{"compound": "fluorite-type CoSi₂", "space_group": "Fm3̄m", "system": "-3% uniaxial strain along [110]", "method": "MACE-MPA-0 (machine-learned potential)", "lowest optical phonon at the zone centre (negative if imaginary) [cm⁻¹]": 300.7}
{"compound": "IrNi5Cu2Al8", "space_group": "Cmmm", "system": "-1.2% uniaxial strain along [100]", "method": "DFT-PBEsol", "density of states within about 0.4 eV of the Fermi level [states/eV per atom]": 0.356, "energy relative to the unstrained cell [meV/atom]": 0.377, "uniaxial stress, positive in tension [GPa]": -1.119}